Simulation summary

compound & space group & system & functional & remark & result & measured \\
\hline
RuH & Fm-3m & (110) surface, 9.8 Å film & HISS & - & near-Fermi-level density of states (DOS, window half-width ≈ 0.2 eV) 0.465 states/eV per atom & - \\
SbScSe2Te & #1 & neutral Sc vacancy (next to 3 Se and 3 Te), vs. pure elements, 40 atoms/cell & optB86b-vdW & doubtful: it includes the strain energy of another functional's geometry & formation energy E_f 4.84 eV & - \\
Al3AuRh2Zr3 & #189 & (10-10) surface plane, thickness t = 18.8 Å & WC & - & near-Fermi-level density of states (DOS, window half-width ≈ 0.2 eV) 0.569 states/eV per atom & - \\
AlNb6Pt & #200 & - & DFT-HSE06 & - & near-Fermi-level density of states (DOS, window half-width ≈ 0.4 eV) 0.997 states/eV per atom & - \\
Ge4Si5Sn & #8 & neutral interstitial Ge, vs. pure elements, 30 atoms/cell & DFT-PBEsol & - & formation energy E_f 3.03 eV & - \\
ErS & #225 & - & PBEsol+SOC & not the ground state & net magnetic moment μ 1.08 μB/atom & - \\
FeCoSi & - & (010) film, about 7 Å thick, with Rh for the outermost Co & DFT-r2SCAN & doubtful & work function φ 4.88 eV & - \\
InAl5SbAs5 & Pmm2 & - & DFT-r2SCAN & - & unit-cell edge length a 4.111 Å; b-axis lattice constant 4.124 Å; c-axis lattice parameter 17.49 Å; ρ_calc 4.178 g/cm³; mean nearest-neighbour distance 2.500 Å; average bond length from In to its 4 closest atoms 2.685 Å & - \\
As3GeRh6Sr & #187 & P incorporated on the As sublattice, substituted fraction x = 1/9 & r2SCAN+SOC & - & near-Fermi-level density of states (DOS, window half-width ≈ 0.4 eV) 0.449 states/eV per atom & - \\
CaCu6Sb4 & #143 & neutral Sb vacancy (7-fold site), vs. pure elements, 33 atoms/cell & DFT-r2SCAN & - & formation energy E_f 0.51 eV & - \\
CdMgTe2 & #8 & (010) surface plane, thickness t = 9.2 Å & DFT-r2SCAN & - & surface formation energy 0.32 J/m^2 & - \\
Ti2GeN & R-3m & - & DFT-HSE06 & - & near-Fermi-level density of states (DOS, window half-width ≈ 0.2 eV) 0.444 states/eV per atom; average Fermi velocity 5.566 10⁵ m/s & - \\
As4NiPd3Zr3 & #6 & neutral Pd vacancy (next to 4 As), vs. pure elements, 33 atoms/cell & SevenNet-l3i5 (machine-learned potential) & - & formation energy E_f 0.92 eV & - \\
ScZr3In3 & - & (0001) film, about 12 Å thick (on the ordered crystal's own axes), with Al for the outermost In & DFT-HSE06 & - & calculated band gap 0.00 eV & - \\
Ca3N3Nb & #63 & O incorporated on the N sublattice (6-fold site), substituted fraction x = 1/12 & DFT (LDA) & doubtful & calculated max. energy gap near E_F 0.420 eV & - \\
MgN5Zr4 & #87 & neutral Zr vacancy, vs. pure elements, 30 atoms/cell & DFT-PBEsol & - & formation energy E_f 4.36 eV & - \\
Br2Cl3Cs2OW & #42 & - & DFT-r2SCAN & - & average volume per atom 31.4 Å³/atom & - \\
AlZrTaO6 & P42nm & - & MACE-MPA-0 (machine-learned potential) & - & lowest optical phonon frequency at Γ (imaginary shown as negative) 59.46 1/cm & - \\
MoTa3 & #129 & (100) surface plane, thickness t = 9.7 Å & DFT-r2SCAN & - & mean nearest-neighbour distance 2.710 Å; film thickness (nucleus to nucleus) 7.866 Å; minimum atomic pair distance r_min 2.631 Å & - \\
Mo5Si3 & #15 & Zr incorporated on the Mo sublattice (6-fold site), substituted fraction x = 1/20 & DFT-r2SCAN & - & unit-cell edge length a 10.86 Å; b-axis lattice constant 9.671 Å; c-axis lattice parameter 4.926 Å; average distance from the dopant site to its 6 nearest neighbors 2.613 Å; change in average atomic volume 1.305 % & - \\
As3Ga5Sb2 & #119 & (100) surface plane, thickness t = 4.1 Å & DFT-PBEsol & - & IP 4.85 eV & - \\
CuGa2LaMg & #119 & (100) surface plane, thickness t = 6.4 Å & DFT-PBEsol & - & surface formation energy 1.26 J/m^2 & - \\
Ni5Pd2Pt & #25 & neutral Ni vacancy (site 4 of 5), supercell of 32 atoms & DFT-PBEsol & - & near-Fermi-level density of states (DOS, window half-width ≈ 0.4 eV) 1.486 states/eV per atom; spin polarization ratio near the Fermi energy -51.71 %; total spin moment per cell 17.26 μB; highest spin magnetic moment among all atomic sites 0.801 μB & - \\
AuIn3Sr2 & #8 & Cd incorporated on the In sublattice (site 3 of 3), substituted fraction x = 1/12 & optB88-vdW & - & near-Fermi-level density of states (DOS, window half-width ≈ 0.4 eV) 0.471 states/eV per atom & - \\
Mn2Ni4Zn3 & #12 & (001) surface plane, thickness t = 22.1 Å & DFT-r2SCAN & - & near-Fermi-level density of states (DOS, window half-width ≈ 0.2 eV) 0.504 states/eV per atom; spin polarization ratio near the Fermi energy -25.29 %; highest spin magnetic moment among all atomic sites 3.656 μB & - \\
Ca2Pd2Zn & #12 & - & r2SCAN+SOC & - & near-Fermi-level density of states (DOS, window half-width ≈ 0.4 eV) 0.388 states/eV per atom & - \\
NbSn2 & #139 & (100) surface plane, thickness t = 5.4 Å & DFT-PBEsol & - & near-Fermi-level density of states (DOS, window half-width ≈ 0.2 eV) 0.677 states/eV per atom & - \\
Pb2STe & R3m & - & DFT-r2SCAN & - & average volume per atom 32.3 Å³/atom & - \\
In3Se4 & #166 & - & TM & - & near-Fermi-level density of states (DOS, window half-width ≈ 0.4 eV) 0.183 states/eV per atom & - \\
wurtzite SZn & #186 & Pt incorporated on the Zn sublattice, substituted fraction x = 1/18 & HISS & doubtful & calculated max. energy gap near E_F 1.883 eV & undoped SZn (2H, P63mc): band gap 3.91 eV (2 K, gap at Gamma) \\
MgLa2Al & P4/mmm & Si substituting for Al, 1 in 8 & AM05 & - & near-Fermi-level density of states (DOS, window half-width ≈ 0.4 eV) 0.881 states/eV per atom & - \\
As2Ga3InP2 & #8 & (010) surface plane, thickness t = 10.0 Å & HSE06@PBE & - & electron affinity (EA) 3.95 eV & - \\